Computed values

r2SCAN+rVV10 predicts that diamond(111), with one H on each top C atom, after replacing 4.6 H per nm² by F (0.88 nm² slab cell) (remark: from a provisional projection) has a mean ICOHP of the intact back bonds to C before the modification (surface C bonded to 1 F of the added atoms) of -10.78 eV and a mean ICOHP of the intact back bonds to C after the modification (surface C bonded to 1 F of the added atoms) of -10.99 eV.
r2SCAN+rVV10 gives the In_2 cluster on a 1T-HfS2 monolayer (lowest-energy 3D or upright configuration) a shortest In-In distance within the cluster of 3.03 Å, a shortest distance to a surface S atom of 2.66 Å, a net Bader charge on the cluster of 1.11 e, a net Hirshfeld spin moment on the cluster of 0.3 μB and an adhesion energy against the free cluster frozen in this shape (positive if bound) of 1.63 eV.
PBEsol on HSE06 geometries gives Zn on Al's site in wurtzite AlN in P63mc (charge 0, spin 1/2, about C3v symmetry, nucleus: Zn with 4 N at 1.97 to 2.23 Å, part of the defect, 2.23 Å from the atom with the most spin) a quadrupole coupling eQVzz/h of ⁶⁷Zn of 48.8 MHz and a net spin on the atom (in its Voronoi cell) of 0.059 electrons.
rev-vdW-DF2 gives the reaction Cu(hfac)* → Cu(CF3C(O)CC(CF3)O)* + H* on Al/Cu-terminated θ-CuAl2(101) (hfac: hexafluoroacetylacetonate) (remark: this method missed its lab check; the barrier may be too low, as DFT didn't follow the whole path) an activation barrier from the adsorbed reactant of 1.86 eV.
PBE0-D3(BJ)/SMD//B3LYP-D4 gives the reaction SiF3-OHf(OH)3 + H2O (aqueous Si–O cleavage, Hf silicate cluster model) (+3 explicit H2O, pure H2O, associative) (remark: this method missed its lab check; includes the metal's uptake of water; the metal may hold too few waters; forms with a further bridge, which can be much lower, were left out) a Gibbs energy of the third intermediate relative to the separated reactants (adduct, 25 °C) of -13.2 kJ/mol, a Gibbs energy of the fourth intermediate relative to the separated reactants (adduct, 25 °C) of -4.8 kJ/mol, a Gibbs energy of the fifth transition state relative to the separated reactants (Si-O breaks, 25 °C) of 9.0 kJ/mol and a Gibbs energy of the product complex relative to the separated reactants (25 °C) of -32.3 kJ/mol.
LAK on r2SCAN geometries predicts that an O atom (bonded to 2 Ga and 1 Zn; 3.94 Å from the defect) at an O vacancy holding two H (charge +2; as one H on metal and a hydroxyl; the missing O was bonded to 2 Ga and 1 Zn; nearest metals Ga at 1.6 Å, Zn at 2.7 Å, Ga at 2.8 Å, Ga at 2.8 Å and Ga at 3.1 Å) in In-Ga-Zn oxide (amorphous, 1:2:1 metal atomic ratio) (remark: such values missed their lab check; a learned potential made the glass) has a quadrupole coupling C_Q of ¹⁷O of 4.03 MHz.
r2SCAN+rVV10 predicts that atomic Si on a single PtS2 sheet (1T polytype, isolated adatom) (remark: this method missed its lab check on barriers; the program warned about an electronic state) has a hopping diffusion barrier in the easiest direction of 0.233 eV.
r2SCAN+rVV10 gives Sr and Si co-doped wurtzite AlN (12.5% and 12.5% of cation sites, respectively) (zero stress, single Al36Sr6Si6N48 SQS, lowest-energy unconstrained switching path found, 48 f.u. reversed) a volume per cation site (at the transition state) of 22.87 Å³, a c/a ratio (at the transition state) of 1.621 and a calculated band gap (at the transition state) of 2.7 eV.
r2SCAN + transition-state theory with a kT/h prefactor gives a Si DB (SiO2≡Si•) near the SiO2/strained Si0.75Ge0.25(110) interface (Si0.75Ge0.25 lattice-matched to Si) (1.4 Å into the amorphous SiO2 from interface 1, total charge 0, reaction: Si• + H2S → Si-SH + H) (remark: one path at one site in one model; the bonds that change differ from those named; the released atom ends up bonded, not free; may include a change elsewhere in the stack; not checked against measurements) a log10 of the zero-point-corrected reverse rate per second (at 125 °C) of -5.4 and a log10 of the zero-point-corrected reverse rate per second (at 400 °C) of 2.3.
r2SCAN gives an O atom (bonded to 2 In and 1 Ga; 3.31 Å from the defect) at an O vacancy holding one H (charge +1; as H on metal; the missing O was bonded to 1 In and 2 Ga; nearest metals Ga at 1.9 Å, In at 2.2 Å, Ga at 2.4 Å, Ga at 2.9 Å and Ga at 3.5 Å) in amorphous In-Ga oxide (In:Ga = 1:1) (remark: not checked against measurements; a learned potential made the glass; without the cell's charged background, about 0.2 eV higher per unit of positive charge; with the core hole its sign may differ) an initial-state O 1s binding-energy shift (relative to its element's mean in the defect-free film) of 0.00 eV and an initial-state O 1s binding-energy shift (relative to the same atom without the defect) of 0.20 eV.
DD-RSH-CAM gives Pt on Al's site in InAlP2 in P-4m2 (remark: spin-orbit coupling matters here, and is left out; less sure for a partly filled d or f shell) a transition level above valence band (+1/0) of 0.47 eV, a transition level below conduction band (+1/0) of 1.90 eV, a transition level above valence band (0/-1) of 0.96 eV, a transition level below conduction band (0/-1) of 1.42 eV, a transition level above valence band (-1/-2) of 1.87 eV and a transition level below conduction band (-1/-2) of 0.51 eV.
r2SCAN gives an O atom (bonded to 1 In, 1 Ga and 1 Zn; 3.90 Å from the defect) at an O vacancy holding one H (charge +1; as H on metal; the missing O was bonded to 2 Ga and 2 Zn; nearest metals Zn at 1.7 Å, Ga at 1.9 Å, Ga at 2.3 Å, Zn at 2.4 Å and Ga at 3.4 Å) in In-Ga-Zn oxide (amorphous, 1:3:2 metal atomic ratio) (remark: not checked against measurements; a learned potential made the glass; without the cell's charged background, about 0.2 eV higher per unit of positive charge; with the core hole its sign may differ) an initial-state O 1s binding-energy shift (relative to its element's mean in the defect-free film) of -0.08 eV and an initial-state O 1s binding-energy shift (relative to the same atom without the defect) of 0.00 eV.
transition-state theory on PBEsol with r2SCAN+rVV10's prefactor gives a single Mn adatom on Al(111) under 1.5% of biaxial compression (remark: not checked against measurements; only a scale, as the barrier is under 3 kT) a rate per path of hopping in the easiest direction (25 °C) of 5.3e+11 s⁻¹, a rate per path of hopping in the easiest direction (100 °C) of 7.2e+11 s⁻¹, a rate per path of hopping in the easiest direction (250 °C) of 1e+12 s⁻¹ and a rate per path of hopping in the easiest direction (400 °C) of 1.2e+12 s⁻¹.
r2SCAN+rVV10 predicts that a neutral O atom on C's site in (11-20) face of 4H-SiC terminated by hydrogen (A_cell = 1.07 nm²) (remark: includes a rearrangement of the surface; its k-points omit Γ, so the gap may be too wide) has a highest occupied level of the slab (with O in the fourth atomic layer, relative to vacuum) of -4.07 eV and a lowest unoccupied level of the slab (with O in the fourth atomic layer, relative to vacuum) of -2.15 eV.
ωB97X-D3(BJ) gives the transition state for the gas-phase ligand-exchange reaction Ti(CH3)Br3 + Al(CH3)3 → Ti(CH3)2Br2 + Al(CH3)2Br (step 2 of the 2-step path with 2S+1 = 1) a magnitude of the imaginary frequency of 45 cm-1 and a total Hirshfeld charge on the first reactant's atoms of -0.10 e.
ωB97M-V/SMD//B3LYP-D4 gives Si–O bond cleavage by aqueous HF2⁻ in the low-k organosilicate cluster model Si(CH3)(OH)2-OSiH3 (4 added explicit waters, c(etchant) = 1 mol/L, along the associative path) (remark: this method missed its lab check; the change with temperature is unreliable) a Gibbs energy barrier at 80 °C (largest rise from the reactants or any minimum reached first) of 68.9 kJ/mol and a log10 of the Eyring rate per bond in s⁻¹ (80 °C, 1 mol/L of etchant) of 2.7.
TASK on r2SCAN geometries gives GaP:S (F-43m, N_S = 3.9×10²⁰ cm⁻³, 1.56% of P sites) (neutral dopants arranged periodically, fixed undoped r2SCAN cell, without spin-orbit interaction) (remark: not checked against measurements) a band velocity relative to the undoped band's (corrected for the array's band folding, at the Fermi surface) of 0.99, a spectral weight kept by the unfolded band (at the Fermi surface) of 86 %, a share of the band on S (at the Fermi surface) of 3.1 % and a share of the band on the replaced atom before doping (at the Fermi surface) of 0.6 %.
CCSD(T)//ωB97X-D3(BJ) gives the gas-phase dissociation ZnMe(NC4H8) → ZnMe + NC4H8 (ligand: pyrrolidino) (remark: not checked against measurements) a bond dissociation energy at 0 K of 3.19 eV.
r2SCAN with half a core hole gives an O atom (neighbours Zn at 1.98 Å (which has 5 O), Zn at 2.08 Å (6 O), In at 2.14 Å (5 O), In at 2.18 Å (5 O)) in amorphous In-Ga-Zn oxide (In:Ga:Zn = 3:1:1) (defect-free, quenched sample 8, 1 eV broadening, energy scale calibrated to ZnO's measured peak) (remark: such values missed their lab check; a learned potential made the glass) an onset of the O K-edge absorption (where the cross-section reaches 0.25 Mb) of 531.23 eV, a centroid of the O K-edge absorption (over 528 to 548 eV) of 538.65 eV, a peak energy of the O K-edge absorption (1st of 4 peaks) of 534.1 eV, a peak energy of the O K-edge absorption (2nd of 4 peaks) of 536.7 eV, a peak energy of the O K-edge absorption (3rd of 4 peaks) of 542.3 eV and a peak energy of the O K-edge absorption (4th of 4 peaks) of 545.8 eV.
PBEsol predicts that Cu diffusion along the coincidence interface of Ru(0001) with β-Si3N4(0001) (coincidence-site match of 25:3 surface cells, θ = 30°, Si3N4 strain 2.6%, 2.6%) (remark: the same calculation in r2SCAN missed its lab check; an idealized interface) has a segregation energy from its most stable site in bulk Ru (negative if bound) of -0.95 eV.
PBEsol gives the band of the bend of OH bonded to Al (4 modes per cell) at the reacting site before the step O-H* + HfCl4 → O-HfCl3* + HCl on OH-terminated α-Al2O3(1-102) with 4.1 terminal OH nm⁻² and 4.1 bridging OH nm⁻² (1.2 nm² per periodic cell) (remark: not checked against measurements; rough, from few k-points) an infrared intensity (per cell, summed over both in-plane directions) of 670 km/mol.
harmonic transition-state theory on RPBE//rev-vdW-DF2 gives the reaction TaH(NH2)Cp2* + H* → Ta(NH2)Cp2* + H2* on N-terminated ε-TaN(10-11) (remark: an adsorbate's ring lies on the surface, and has nearly left its metal; the path's real top is probably higher; only an estimate, as no saddle converged; a reactant or product has no intact minimum) a log10 of the forward rate constant in s⁻¹ (200 °C, per site at unit coverages) of 3.0, a log10 of the forward rate constant in s⁻¹ (300 °C, per site at unit coverages) of 4.9 and a log10 of the forward rate constant in s⁻¹ (400 °C, per site at unit coverages) of 6.3.
ωB97X-D3(BJ) gives the transition state of the gas-phase ligand exchange SiBr4 + SiH2I2 → SiBr3I + SiH2BrI (singlet path) a Si-Br distance (forming bond) of 2.52 Å and a Si-Br Mayer bond order (forming bond) of 0.66.
PBEsol predicts that the band of the Ga-O stretch of OH bonded to Ga (the lower in wavenumber of 2 such; one mode per cell) at the reacting site after the step O-H* + AlMe3 → O-AlMe2* + CH4 on a-InGaZnO4 surface at a coverage of 6.9 OH/nm² (1.2 nm² per periodic cell) (remark: one small patch, and a learned potential made the glass; the product may have lower forms) has a mean length of the stretching bonds of 1.830 Å.